Calculations on one Ar atom in a-SiO2 with a low mass density (at the transition state in the bottleneck of one simulation cell, within a ring of 8 Si and 8 O, centered 2.74 Å from the nearest atom of the unperturbed glass, shortest contact Ar···O 2.90 Å) with r2SCAN+rVV10 (remark: the glass is a bond-switching model) yield a highest harmonic vibrational wavenumber of the guest in the rigid glass of 150 cm^-1 and a 2nd highest harmonic frequency from the guest-only partial Hessian of 90 cm^-1.